{"formula": "gaseous Ga(C5Me5)Me2", "case": "name: dimethyl(pentamethylcyclopentadienyl)gallium", "xc": "binary-encounter-Bethe (BEB) theory on G0W0 levels//ωB97X-D3(BJ)", "remark": "not checked against measurements", "electron energy at which the ionization cross section peaks [eV]": 70}
{"formula": "gaseous [LiCl]2", "case": "name: lithium chloride dimer", "xc": "binary-encounter-Bethe (BEB) theory on G0W0 levels//ωB97X-D3(BJ)", "remark": "not checked against measurements", "electron energy at which the ionization cross section peaks [eV]": 60}